1. HCOOH* → CHOH* + O* on ethylbenzene-precovered Ru(10-15) (1.8 molecules/nm²), 1.69 nm² cell, PhEt: ethylbenzene: r²SCAN+rVV10//rev-vdW-DF2 (remark: not checked against measurements; an adsorbed state may be short-lived) reaction energy relative to isolated adsorbed species, without coadsorbate interactions -0.72 eV
2. post-reaction complex for the gas-phase ligand metathesis PtHCl(CO)2 + AlH3 → PtH2(CO)2 + AlH2Cl, S = 0: r²SCAN-D4//ωB97X-D3(BJ) (remark: not checked against measurements) ΔH_298 with respect to the isolated reactants -198.0 kJ/mol
3. bare Mo(110), band of the bend of CH bonded to two C and two Mo (mixed with the C-C stretch of CH bonded to two C and two Mo; C-C stretch of CH bonded to two C and Mo; the 2nd highest in wavenumber of 7 such; one mode per cell) at the reacting site before the step C5H5* → C5H4* + H* (earlier: Cp is adsorbed alone), 1.1 nm² cell: rev-vdW-DF2 (remark: such values missed their lab check in r2SCAN+rVV10) harm. freq. 1255 cm⁻¹
4. tantalum mononitride (TaN) in P-6m2, hexagonal, Fe diffusion by exchange with a vacancy, Ta-site substitutional–vacancy pair, vacancy also on the Ta site: PBEsol on r²SCAN geometries (remark: the same calculation in r2SCAN missed its lab check) Ea for diffusion at constant cv 2.86 eV
5. near-interfacial V_O defect with one F atom added, a-La2O3 on a-SiO2, z = 1.8 Å into amorphous La2O3, with z = 0 at interface 1: r2SCAN meta-GGA (remark: one site in one model; the defect moves or rebonds away from this site; a lower structure may be missing; includes a wider rearrangement of the stack; an unsure charge correction; not checked against measurements) binding energy (positive if bound) relative to interstitial F 5.2 Å into the amorphous La2O3, Fermi level at the VBM of amorphous La2O3 1.48 eV
6. HCOOH on the bare copper (100) surface, 0.99 intact molecules per nm²: rev-vdW-DF2 (remark: the same calculation in r2SCAN+rVV10 missed its lab check) binding energy to the surface (negative if bound) -0.51 eV
7. adsorbate-free Al(111) surface, ordered monolayer of the carboxylic acid C7H6O2 (R-COOH → RCOO* + ½ H2, R = phenyl): rev-vdW-DF2 (remark: this kind of calculation missed its lab check) most favourable monolayer density in terms of energy per molecule (of 3.63, 4.15 and 4.84) 4.84 molecules/nm²
8. intact Al–O bond close to the Al2SiO5/GaN(0001) interface, 1.1 Å into the amorphous Al2SiO5 from interface 2, the N face, (000-1), of GaN against Al2SiO5, total charge 0, reaction: Al-O + H2 → Al-H + H-O: RPBE (remark: one path at one site in one model; the bonds that change differ from those named; not checked against measurements) Ea,fwd 1.14 eV
9. CHC(O)CCO(a) → CHC(C)O(a) + CO(a) on the iridium (100) surface: harmonic transition-state theory on optB88-vdW//rev-vdW-DF2 (remark: the same calculation in rev-vdW-DF2 missed its lab check on barriers) log10 of the rate constant of the forward reaction in s⁻¹ at 200 °C 9.2, log10 of the rate constant of the forward reaction in s⁻¹ at 300 °C 9.9, log10 of the rate constant of the forward reaction in s⁻¹ at 400 °C 10.4, 300 °C reverse rate constant per site at unit coverages, log10(k/s⁻¹) 1.8
10. zinc-blende indium(III) phosphide in F-43m, cubic, Nb replacing In, total spin moment of 1 μB in the +1 charge state and 2 μB in the 0 charge state: DD-r²SCAN configuration coordinate displacement ΔQ for the +1/0 transition 1.38 amu^½ Å, maximum ionic displacement between the +1 and 0 charge states 0.05 Å
11. the reaction SiCl2F* → SiClF* + Cl* on Si-terminated HfSi(210) (axes b < c < a): harmonic transition-state theory on rev-vdW-DF2 (remark: this method missed its lab check on barriers) log10 of the rate constant of the forward reaction in s⁻¹ at 200 °C 11.9, log10 of the rate constant of the forward reaction in s⁻¹ at 300 °C 12.1, log10 of the rate constant of the forward reaction in s⁻¹ at 400 °C 12.2, 300 °C reverse rate constant per site at unit coverages, log10(k/s⁻¹) 11.0
12. RhSi in P213, free-standing 1.3 nm diameter [111] nanowire, 84 atoms per repeat, as Rh42Si42: r2SCAN meta-GGA (remark: partly reconstructed from the ideal cut) electronic density of states at the Fermi energy, N(EF) 0.391 states/(eV atom)
13. S on C's site with added H near the SiO2/4H-SiC(11-20) interface, depth 2.2 Å in 4H-SiC, interface 1: r2SCAN meta-GGA (remark: one site in one model; not checked against measurements) energy gained by moving H from an interstitial site 6.8 Å into 4H-SiC to the bound site, EF at the valence-band edge of 4H-SiC 1.45 eV, ΔEb (positive if bound) with respect to H_i 6.8 Å deep in the 4H-SiC, EF at midgap(4H-SiC) 2.54 eV, ΔEb (positive if bound) with respect to H_i 6.8 Å deep in the 4H-SiC, EF = E_CBM(4H-SiC) 0.46 eV
14. shorted FeCAP made of (111)-oriented Pca21 Hf0.5Zr0.5O2 and Ru(0001) electrodes, 6 cation planes thick, ordered alloy, hcp Ru strained to fit the film, abrupt single-domain model, polarization counted from cubic fluorite, with Mo in place of all the outermost cations and 1 O added for each outermost cation at its top interface, polarized toward the top interface, planes counted from the interface that the polarization points away from: r²SCAN+rVV10 (remark: not checked against measurements; the film became distorted at an interface) DOS at the Fermi level in cation layer 1 0.078 per eV per cation, DOS at the Fermi level in cation layer 2 0.0045 per eV per cation, DOS at the Fermi level in cation layer 3 0.00025 per eV per cation, DOS at the Fermi level in cation layer 4 0.0011 per eV per cation, DOS at the Fermi level in cation layer 5 0.026 per eV per cation, DOS at the Fermi level in cation layer 6 1.1 per eV per cation
15. RuTi in Pm-3m, cubic, Ni replacing Ru: r2SCAN meta-GGA Bader charge on Ni -0.91 e, atomic magnetic moment of nickel 0.85 μ_B, defect relaxation volume -1.4 Å³, minimum Ni-Ti distance 2.65 Å, minimum Ni-Ru distance 3.05 Å
16. (0001)-oriented wurtzite Al0.67Sc0.33N between shorted (001)-oriented gold electrodes, t = 8 cation layers, ordered zigzag chains of minority cations, fcc Au strained to film, monodomain, abrupt interfaces, layers numbered along +P: r²SCAN+rVV10 (remark: not checked against measurements) DOS at the Fermi level in cation layer 7 0.0045 per eV per cation, DOS at the Fermi level in cation layer 8 0.022 per eV per cation